First-principles data

With r2SCAN, we obtain for the (100) surface of InCrO3 (space group Pnma) (8.0 Å film) (remark: not the ground state) an ionization energy of 5.26 eV.
Calculations on the (100) surface of MgZnO2 (space group P-4m2) (11.3 Å film) with HISS yield an ionization energy of 7.14 eV.
With HISS, we obtain for the (11$\bar{2}$0) face of trigonal Cd$_{3}$STe$_{2}$ (space group P3m1) (film 4.4 angstroms in thickness) an ionization energy of 6.35 eV.
With r2SCAN+D3(BJ), we obtain for the (100) face of monoclinic In$_{5}$GaP$_{6}$ (space group C2) (film 12.3 angstroms in thickness) an ionization energy of 5.37 eV.
With sX-LDA, we obtain for a nanosheet of ScBr$_{3}$ an ionization energy of 8.25 eV.
With MGGAC, we obtain for the (010) face of monoclinic CaWO$_{4}$ (space group P2/c) (film 11.5 angstroms in thickness) an ionization energy of 7.74 eV.
Calculations on a nanosheet of monoclinic HfV$_{2}$SnS$_{8}$ (space group Pm) (1-layer-thick film) with HISS yield an ionization energy of 6.94 eV.
Calculations on the (100) face of tetragonal LiAgSO$_{4}$ (space group I$\bar{4}$) (film 5.1 angstroms in thickness) with MS0 yield an ionization energy of 6.75 eV.
With HLE16, we obtain for the (010) face of orthorhombic CuBSe$_{2}$ (space group Pna2$_{1}$) (film 7.3 angstroms in thickness) an ionization energy of 6.71 eV.
Calculations on the (11$\bar{2}$0) face of trigonal Rb$_{2}$RhF$_{6}$ (space group P$\bar{3}$m1) (film 5.9 angstroms in thickness) with WC yield an ionization energy of 5.43 eV.
With r2SCAN, we obtain for the (101) surface of ScAlN2 (space group P4/nmm) (11.5 Å film) an ionization energy of 2.99 eV.
With HSE06, we obtain for the (10$\bar{1}$0) face of trigonal Cd$_{5}$ZnS$_{2}$Se$_{4}$ (space group P31m) (film 6.3 angstroms in thickness) an ionization energy of 6.38 eV.